Computed values

[PBE0] monoclinic CdCu2In2Se5 in No. 8, biaxially strained by -1.6% in the (001) plane: calculated energy gap = 1.2 eV